DFT results

Within LC-ωPBE-D3(BJ)/SMD//B3LYP-D4 with no outer waters, the aqueous conversion of [LaCl(OH)(H2O)7]⁺ (capped square antiprismatic, singlet) to [LaCl(OH)(H2O)5]⁺ (pentagonal bipyramidal, singlet) (balanced by liquid water) (remark: not checked against measurements) is found to have a standard free energy change ΔG° at 25 °C of -20.2 kJ mol⁻¹.
Within LC-ωPBE-D3(BJ)/SMD//B3LYP-D4 with no outer waters, the aqueous conversion of [Hf(C6H6O7)(H2O)5]²⁺ (dodecahedral, singlet, ligand bound by 1 alcohol OH and 2 carboxyl O, protonated at carboxyl O and coordinated alcohol O) to [Hf(C6H6O7)(H2O)6]²⁺ (dodecahedral, singlet, ligand bound by 1 alcohol O and 1 carboxyl O, protonated at carboxyl O ×2) (balanced by liquid water; ligand, in any protonation state: citrate) (remark: not checked against measurements) is found to have a standard free energy change ΔG° at 25 °C of 33.8 kJ mol⁻¹.
Within r2SCAN-D4/SMD//B3LYP-D4 with no outer waters, the aqueous conversion of [Pb(C2H6O7P2)(H2O)3] (roughly square pyramidal, singlet, ligand bound by 2 phosphoryl O, protonated at alcohol O and phosphoryl O ×2) to [Pb(C2H6O7P2)(H2O)] (trigonal pyramidal, singlet, ligand bound by 2 phosphoryl O, protonated at alcohol O and phosphoryl O ×2) (balanced by liquid water; ligand, in any protonation state: 1-hydroxyethane-1,1-diphosphonate) (remark: not checked against measurements) is found to have a standard free energy change ΔG° at 25 °C of -3.2 kJ mol⁻¹.
the aqueous conversion of [Co(CH5N)(H2O)5]²⁺ (octahedral, quartet, ligand bound by 1 amine N) to [Co(CH5N)(H2O)4]²⁺ (trigonal bipyramidal, quartet, ligand bound by 1 amine N) (balanced by liquid water; ligand, in any protonation state: methylamine) was studied in r2SCAN-D4/SMD//B3LYP-D4 with no outer waters (remark: not checked against measurements), where its standard free energy change ΔG° at 25 °C equals 21.5 kJ mol⁻¹.
the aqueous conversion of [Cu(H2P2O7)(H2O)5] (octahedral, doublet, ligand bound by 1 phosphoryl O, protonated at phosphoryl O ×2) to [Cu(H2P2O7)(H2O)4] (square pyramidal, doublet, ligand bound by 1 phosphoryl O, protonated at phosphoryl O ×2) (balanced by liquid water; ligand, in any protonation state: pyrophosphate) was studied in LC-ωPBE-D3(BJ)/SMD//B3LYP-D4 with no outer waters (remark: not checked against measurements), where its standard free energy change ΔG° at 25 °C equals -3.8 kJ mol⁻¹.
the aqueous conversion of [Fe(CH3N5)2(OH)2(H2O)2]⁺ (distorted octahedral, sextet, ligand bound by 2 ring N, protonated at ring N ×2) to [Fe(CH2N5)(CH3N5)(OH)(H2O)3]⁺ (octahedral, sextet, ligand bound by 2 ring N, protonated at ring N) (balanced by liquid water; ligand, in any protonation state: 5-aminotetrazolate) was studied in LC-ωPBE-D3(BJ)/SMD//B3LYP-D4 with no outer waters (remark: not checked against measurements), where its standard free energy change ΔG° at 25 °C equals 3.4 kJ mol⁻¹.
Within ωB97M-V/SMD//B3LYP-D4 with 12 explicit outer waters and a learned potential's vibrations, the aqueous conversion of [Cu(CHN4)(H2O)4]⁺ (square pyramidal, doublet, ligand bound by 1 ring N) to [Cu(CHN4)(H2O)5]⁺ (octahedral, doublet, ligand bound by 1 ring N) (balanced by liquid water; ligand, in any protonation state: tetrazolate) (remark: not checked against measurements; unsure by about 10 kJ/mol) is found to have a standard free energy change ΔG° at 25 °C of 7.0 kJ mol⁻¹.
Within LC-ωPBE-D3(BJ)/SMD//B3LYP-D4 with no outer waters, the conversion of singlet distorted octahedral [CdF2(H2O)4] to singlet trigonal bipyramidal [CdF2(H2O)3] in aqueous solution (balanced by liquid water) (remark: not checked against measurements) is found to have a standard free energy change ΔG° at 25 °C of -7.9 kJ mol⁻¹.
Within ωB97M-V/SMD//B3LYP-D4 with no outer waters, the aqueous conversion of [MoO2Cl2(OH)(H2O)]⁻ (distorted octahedral, singlet) to [MoO2Cl2(OH)]⁻ (square pyramidal, singlet) (balanced by liquid water) (remark: not checked against measurements) is found to have a standard free energy change ΔG° at 25 °C of 1.3 kJ mol⁻¹.
the aqueous conversion of [RuF3(OH)2(H2O)]²⁻ (octahedral, doublet) to [RuF3(OH)2]²⁻ (square pyramidal, quartet) (balanced by liquid water) was studied in LC-ωPBE-D3(BJ)/SMD//B3LYP-D4 with no outer waters (remark: not checked against measurements), where its standard free energy change ΔG° at 25 °C equals 25.5 kJ mol⁻¹.
Within ωB97M-V/SMD//B3LYP-D4 with no outer waters, the aqueous conversion of [WOF3(H2O)2] (distorted octahedral, doublet) to [WOF3(H2O)] (square pyramidal, doublet) (balanced by liquid water) (remark: not checked against measurements) is found to have a standard free energy change ΔG° at 25 °C of 18.7 kJ mol⁻¹.
Within PBE0-D3(BJ)/SMD//B3LYP-D4 with no outer waters, the aqueous conversion of [TeF(OH)3(H2O)] (distorted square pyramidal, singlet) to [TeF(OH)3] (seesaw, singlet) (balanced by liquid water) (remark: not checked against measurements) is found to have a standard free energy change ΔG° at 25 °C of -12.3 kJ mol⁻¹.
Within r2SCAN-D4/SMD//B3LYP-D4 with no outer waters, the aqueous conversion of [Pb(C2H4NO2)(H2O)3]⁺ (roughly square pyramidal, singlet, ligand bound by 1 amine N and 1 carboxyl O) to [Pb(C2H4NO2)(H2O)2]⁺ (seesaw, singlet, ligand bound by 1 amine N and 1 carboxyl O) (balanced by liquid water; ligand, in any protonation state: glycinate) (remark: not checked against measurements) is found to have a standard free energy change ΔG° at 25 °C of -4.9 kJ mol⁻¹.
the aqueous conversion of [GaCl5]²⁻ (trigonal bipyramidal, singlet) to [GaCl5(H2O)]²⁻ (octahedral, singlet) (balanced by liquid water) was studied in ωB97M-V/SMD//B3LYP-D4 with no outer waters (remark: not checked against measurements), where its standard free energy change ΔG° at 25 °C equals 23.4 kJ mol⁻¹.
Within PBE0-D3(BJ)/SMD//B3LYP-D4 with no outer waters, the aqueous conversion of [Pb(C2O4)(H2O)2] (distorted seesaw, singlet, ligand bound by 2 carboxyl O) to [Pb(C2O4)(H2O)] (trigonal pyramidal, singlet, ligand bound by 2 carboxyl O) (balanced by liquid water; ligand, in any protonation state: oxalate) (remark: not checked against measurements) is found to have a standard free energy change ΔG° at 25 °C of -2.5 kJ mol⁻¹.
the aqueous conversion of [Fe(C6H4O2)(OH)(H2O)3] (distorted octahedral, sextet, ligand bound by 2 phenolic O) to [Fe(C6H5O2)(OH)2(H2O)3] (octahedral, sextet, ligand bound by 1 phenolic O, protonated at phenolic O) (balanced by liquid water; ligand, in any protonation state: catecholate) was studied in r2SCAN-D4/SMD//B3LYP-D4 with no outer waters (remark: not checked against measurements), where its standard free energy change ΔG° at 25 °C equals 24.8 kJ mol⁻¹.
the aqueous conversion of [Ta(H2PO2)(OH)4(H2O)] (octahedral, singlet, ligand bound by 1 O) to [TaO(H2PO2)(OH)2(H2O)] (square pyramidal, singlet, ligand bound by 1 O) (balanced by liquid water; ligand, in any protonation state: hypophosphite) was studied in LC-ωPBE-D3(BJ)/SMD//B3LYP-D4 with no outer waters (remark: not checked against measurements), where its standard free energy change ΔG° at 25 °C equals 25.8 kJ mol⁻¹.
the aqueous conversion of [In(C4H5O4)(OH)(H2O)4]⁺ (octahedral, singlet, ligand bound by 1 carboxyl O, protonated at carboxyl O) to [In(C4H5O4)(OH)(H2O)3]⁺ (octahedral, singlet, ligand bound by 2 carboxyl O, protonated at carboxyl O) (balanced by liquid water; ligand, in any protonation state: succinate) was studied in r2SCAN-D4/SMD//B3LYP-D4 with no outer waters (remark: not checked against measurements), where its standard free energy change ΔG° at 25 °C equals 1.4 kJ mol⁻¹.
Within ωB97M-V/SMD//B3LYP-D4 with no outer waters, the aqueous conversion of [Fe(C6H4O2)(OH)(H2O)3] (distorted octahedral, sextet, ligand bound by 2 phenolic O) to [Fe(C6H4O2)(OH)(H2O)2] (trigonal bipyramidal, sextet, ligand bound by 2 phenolic O) (balanced by liquid water; ligand, in any protonation state: catecholate) (remark: not checked against measurements) is found to have a standard free energy change ΔG° at 25 °C of 0.3 kJ mol⁻¹.
Within PBE0-D3(BJ)/SMD//B3LYP-D4 with no outer waters, the aqueous conversion of [Co(C2H8N2)(H2O)4]³⁺ (octahedral, singlet, ligand bound by 2 amine N) to [Co(C2H8N2)(H2O)5]³⁺ (octahedral, quintet, ligand bound by 1 amine N) (balanced by liquid water; ligand, in any protonation state: ethylenediamine) (remark: not checked against measurements) is found to have a standard free energy change ΔG° at 25 °C of 29.8 kJ mol⁻¹.
the aqueous conversion of [In(HPO4)(H2O)5]⁺ (octahedral, singlet, ligand bound by 1 phosphoryl O, protonated at phosphoryl O) to [In(HPO4)(H2O)6]⁺ (capped trigonal prismatic, singlet, ligand bound by 1 phosphoryl O, protonated at phosphoryl O) (balanced by liquid water; ligand, in any protonation state: phosphate) was studied in ωB97M-V/SMD//B3LYP-D4 with 12 explicit outer waters and a learned potential's vibrations (remark: not checked against measurements; unsure by about 10 kJ/mol), where its standard free energy change ΔG° at 25 °C equals 17.0 kJ mol⁻¹.
the aqueous conversion of [Sn(NO3)(H2O)3]⁺ (seesaw, singlet, ligand bound by 1 O) to [Sn(NO3)(H2O)4]⁺ (square pyramidal, singlet, ligand bound by 1 O) (balanced by liquid water; ligand, in any protonation state: nitrate) was studied in ωB97M-V/SMD//B3LYP-D4 with 12 explicit outer waters and a learned potential's vibrations (remark: not checked against measurements; unsure by about 10 kJ/mol), where its standard free energy change ΔG° at 25 °C equals 11.0 kJ mol⁻¹.
the aqueous conversion of [CoF5(OH)]³⁻ (octahedral, quintet) to [CoF5(OH)]³⁻ (octahedral, singlet) was studied in ωB97M-V/SMD//B3LYP-D4 with no outer waters (remark: not checked against measurements; a species may have a lower form), where its standard free energy change ΔG° at 25 °C equals 1.2 kJ mol⁻¹.
the aqueous conversion of [Cu(NH3)(H2O)4]²⁺ (square pyramidal, doublet) to [Cu(NH3)(H2O)3]²⁺ (square planar, doublet) (balanced by liquid water) was studied in r2SCAN-D4/SMD//B3LYP-D4 with no outer waters (remark: not checked against measurements), where its standard free energy change ΔG° at 25 °C equals 19.3 kJ mol⁻¹.
the aqueous conversion of [Zn(C6H4O2)(OH)(H2O)]⁻ (distorted tetrahedral, singlet, ligand bound by 2 phenolic O) to [Zn(C6H4O2)(OH)]⁻ (trigonal planar, singlet, ligand bound by 2 phenolic O) (balanced by liquid water; ligand, in any protonation state: catecholate) was studied in LC-ωPBE-D3(BJ)/SMD//B3LYP-D4 with no outer waters (remark: not checked against measurements), where its standard free energy change ΔG° at 25 °C equals 9.1 kJ mol⁻¹.
Within r2SCAN-D4/SMD//B3LYP-D4 with no outer waters, the process [GaF3(H2O)3](aq) → [GaF3(H2O)2](aq) (octahedral singlet to trigonal bipyramidal singlet) (balanced by liquid water) (remark: not checked against measurements) is found to have a standard free energy change ΔG° at 25 °C of 11.6 kJ mol⁻¹.
Within PBE0-D3(BJ)/SMD//B3LYP-D4 with no outer waters, the aqueous conversion of [Ba(C3H2O4)(H2O)6] (distorted dodecahedral, singlet, ligand bound by 2 carboxyl O) to [Ba(C3H2O4)(H2O)7] (square antiprismatic, singlet, ligand bound by 1 carboxyl O) (balanced by liquid water; ligand, in any protonation state: malonate) (remark: not checked against measurements) is found to have a standard free energy change ΔG° at 25 °C of 5.0 kJ mol⁻¹.
Within PBE0-D3(BJ)/SMD//B3LYP-D4 with no outer waters, the aqueous conversion of [TeCl3(OH)(H2O)] (distorted square pyramidal, singlet) to [TeCl3(OH)(H2O)2] (octahedral, singlet) (balanced by liquid water) (remark: not checked against measurements) is found to have a standard free energy change ΔG° at 25 °C of 10.1 kJ mol⁻¹.
the aqueous conversion of [Zn(C5H8NO2)(H2O)4]⁺ (octahedral, singlet, ligand bound by 1 amine N and 1 carboxyl O) to [Zn(C5H8NO2)(H2O)3]⁺ (trigonal bipyramidal, singlet, ligand bound by 1 amine N and 1 carboxyl O) (balanced by liquid water; ligand, in any protonation state: L-prolinate) was studied in PBE0-D3(BJ)/SMD//B3LYP-D4 with no outer waters (remark: not checked against measurements), where its standard free energy change ΔG° at 25 °C equals -1.1 kJ mol⁻¹.
the aqueous conversion of [Fe(C2H7NO)(H2O)5]³⁺ (octahedral, sextet, ligand bound by 1 alcohol O, protonated at amine N) to [Fe(C2H8NO)(OH)(H2O)4]³⁺ (octahedral, sextet, ligand bound by 1 alcohol OH, protonated at amine N and coordinated alcohol O) (balanced by liquid water; ligand, in any protonation state: ethanolamine) was studied in PBE0-D3(BJ)/SMD//B3LYP-D4 with no outer waters (remark: not checked against measurements), where its standard free energy change ΔG° at 25 °C equals 4.0 kJ mol⁻¹.
Within ωB97M-V/SMD//B3LYP-D4 with no outer waters, the aqueous conversion of [Ni(C4H5O6)(H2O)4]⁺ (octahedral, triplet, ligand bound by 1 alcohol OH and 1 carboxyl O, protonated at alcohol O, carboxyl O and coordinated alcohol O) to [Ni(C4H5O6)(H2O)5]⁺ (octahedral, triplet, ligand bound by 1 carboxyl O, protonated at alcohol O ×2 and carboxyl O) (balanced by liquid water; ligand, in any protonation state: L-tartrate) (remark: not checked against measurements) is found to have a standard free energy change ΔG° at 25 °C of 4.0 kJ mol⁻¹.
the aqueous conversion of [Ba(NH3)(H2O)8]²⁺ (capped square antiprismatic, singlet) to [Ba(NH3)(H2O)6]²⁺ (capped trigonal prismatic, singlet) (balanced by liquid water) was studied in r2SCAN-D4/SMD//B3LYP-D4 with no outer waters (remark: not checked against measurements), where its standard free energy change ΔG° at 25 °C equals -8.8 kJ mol⁻¹.